Simulation summary

1. amorphous TiO2 with 4.1 OH per nm², HfCl4 adsorbed on a full inhibitor layer of butylphosphonic acid (bound by BuPO3H2 + OH* → PC4H10O3* + H2O; 3.4 per nm²), 1.46 nm² cell, gas at 10 Pa: transition-state theory on ωB97M-V//r2SCAN+rVV10 (remark: not checked against measurements; one patch of a glass that a learned potential made; with estimated vibrations) base-10 logarithm of the equilibrium fractional coverage of the intact adsorbate at 250 °C, without reactions 0.0
2. OSG (SiCOH) with one methyl group per three Si atoms (modeled as Si30C10O55H30), one triplet O2 molecule, at one cell's bottleneck, centred 1.66 Å from the nearest atom of the undisturbed glass, closest contact O to H 2.32 Å, at the transition state: r2SCAN+rVV10 (remark: the glass is a bond-switching model; the search can miss sites where the gas takes an electron or reacts; what the saddle joins is unconfirmed; the top is approximate, as no saddle converged) harmonic vibrational frequency of the guest's highest mode with the glass atoms frozen 1630 cm^-1, harmonic wavenumber ν̃ of the 2nd highest guest mode in a rigid glass matrix 170 cm^-1, 3rd highest harmonic normal-mode frequency of the gas species with the glass network fixed 160 cm^-1, harmonic wavenumber ν̃ of the 4th highest guest mode in a rigid glass matrix 140 cm^-1, harmonic wavenumber ν̃ of the 5th highest guest mode in a rigid glass matrix 110 cm^-1
3. a free-standing (001) film of 6 cation layers cut from non-polar orthorhombic (Pbcn) Hf0.5Zr0.5O2, indexed on a 5.0 × 5.7 × 5.2 Å cell, Hf and Zr in alternate planes, with 1 H2O taken up on each face per 28 Å² cell: HSE06 on r2SCAN+rVV10 geometries (remark: not checked against measurements) ΔE vs. bulk m-phase (P21/c) and free H2O at 0 K 277.5 meV per cation, energy of the parent bulk crystal relative to the bulk monoclinic (P21/c) phase 84.5 meV per cation
4. monoclinic gallium sesquioxide, As_O, on the O site with 3 Ga neighbours at a mean 1.91 Å, net spin 1 μB at charge +2 and 0 μB at charge +1, in a metastable form at charge +1: HSE06 (remark: one charge is never the lowest (negative U); the host also self-traps holes; such barriers missed their lab check, and real ones can be far lower) classical hole-capture energy barrier from the crossing of the configuration-coordinate curves, initial charge +1 0.34 eV, Marcus barrier for hole capture in charge state +1 0.28 eV
5. Ru(0001)-(2×2) with 0.25 ML of O in hcp sites, surface Ru atom (bonded to H and 9 Ru; 1.2 Å below the adsorbate-free surface's top heavy atom; one of 2 alike) beside intact adsorbed ZrCp(NMe2)3, coverage 0.99 per nm²: r2SCAN ΔSCF on r2SCAN+rVV10 geometries (remark: its lab check passed, but had no case like this) BE(Ru 3d5/2) relative to the Fermi edge with single-line experimental calibration 279.56 eV, Ru 3d5/2 CLS relative to the substrate component -0.44 eV, initial-state term of ΔEB(Ru 3d5/2) relative to the substrate line -0.42 eV, ΔBE_final(Ru 3d5/2) vs. substrate peak -0.02 eV
6. hydroxylated (-111) surface of monoclinic HfO2, bearing 2.3 terminal and 2.3 bridging OH groups per square nanometre, reaction O-H* + MoOCl4 → O-MoOCl3* + HCl (first ligand exchange), 1.31 nm² cell: RPBE//r2SCAN+rVV10 (remark: not checked against measurements) E_ads before reaction (negative = bound) 0.01 eV, reaction energy from separated reactants to separated products -0.11 eV, reaction energy at the most stable site found, from separated reactants to separated products -0.08 eV, reaction energy ΔE, separated reactants → adsorbed products (before desorption) 0.04 eV, desorption energy of the gas-phase product -0.15 eV
7. alpha-quartz silicon(IV) oxide, P_Si-N_O, charge -1, spin 1/2, about C1 symmetry, nucleus: N with 1 P at 1.56 Å and 1 Si at 1.63 Å, part of the defect, 1.56 Å from the atom with the most spin: HSE06 (remark: this charge is never the stable one) p-projected spin magnetization within the atom's PAW sphere 0.029 electrons
8. bare (110) face of tungsten, reaction Hf(NMe2)4 → C8H23HfN4* + H* (by C-H scission; Hf(NMe2)4 = tetrakis(dimethylamido)hafnium) at a full inhibitor layer of benzenethiol (bound by PhSH → C6H5* + S* + ½ H2; 2.0 per nm²), less one molecule per cell,, 1.48 nm² cell, gas at 10 Pa: transition-state theory on r2SCAN+rVV10 (remark: not checked against measurements; assumes that the H is carried off; with estimated vibrations) log10 of the net rate per site in s⁻¹ at 150 °C, ignoring competing reactions 4.1, log10 of the net rate per site in s⁻¹ at 250 °C, ignoring competing reactions 4.1, log10 of the net rate per site in s⁻¹ at 350 °C, ignoring competing reactions 3.8